Q: What does HSE06 on r2SCAN geometries give for an O atom (bonded to 2 In and 2 Zn; 3.94 Å from the defect) at an O vacancy holding one H (charge -1; as H on metal; the missing O was bonded to 2 In and 2 Zn; nearest metals Zn at 2.1 Å, In at 2.2 Å, In at 2.3 Å, Zn at 2.3 Å and Ga at 3.4 Å) in low-density amorphous InGaZnO<sub>4</sub> (5.24 g/cm³) (remark: such values missed their lab check; a learned potential made the glass; it may ionize in a larger cell; metals trap two of the electrons, and in HSE06 such forms are almost never as stable as charge +1)?
A: The ¹⁷O quadrupolar coupling constant C_Q is 4.91 MHz.